- Ba2LaPd4Sn3 in No. 21, Sr substituting for Ba (Sr_Ba), on 1 of 6 sublattice sites: HSE06 ΔE_sub 0.03 eV
- Mn2TiS4(010) surface in No. 8, slab thickness = 4.8 Å: PBEsol total magnetic moment per atom 0.56 μB/atom